Simulation summary

When Ti interface diffusion at the Cu(111) ∥ TaN(0001) CSL interface (WC-type TaN, N termination) (lattices matched 4:3 by surface cells, in-plane rotation 30°, TaN lattice strained to fit by -0.6% and -0.6%) is calculated with r2SCAN meta-GGA (remark: this method missed its lab check; an idealized interface; may depend on the cell's width), the energy of interstitial or interstitialcy Ti above the most favourable Ti configuration there is 2.83 eV.